Formula	Space group	Case	Theory	Remark	Result
Ta₂Nb₃N₅	P6̄m2	-	PBEsol	-	unit-cell edge length a 2.930 Å; unit cell dimension c 14.32 Å; ρ 11.08 g/cm^3; mean distance to the closest neighbouring atom 2.213 Å
Cu₃Si₂	R3̄m	-	HSE06	-	density of states within about 0.2 eV of the Fermi energy 0.237 states/eV per atom
Li₄IClBr₂	I4̄	-	HISS	-	calculated direct band gap 6.124 eV
Nb₅Pd	Cmmm	-	HSE06	without LO-TO splitting	highest Γ-point phonon frequency 239 cm^-1
Mn2FeCoAl8	I4/mmm	-	PBEsol	-	V/N 12.8 Å³ per atom
CrMn₂Ni	P4/mmm	+1.5% uniaxial strain along [100]	PBEsol	doubtful	lowest optical phonon frequency at Γ (imaginary shown as negative) 185.7 cm^-1
CsRb₃Br₈	Cm	-	HSE06	-	ρ 3.213 g/cm^3; mean distance to the closest neighbouring atom 2.948 Å; unit-cell edge length a 19.61 Å; b-axis length 6.592 Å; unit cell dimension c 9.139 Å; β (conventional cell) 115.9 deg
PbGe9	Cm	-	r2SCAN	-	average distance from the Pb site to its 4 nearest neighbors 2.681 Å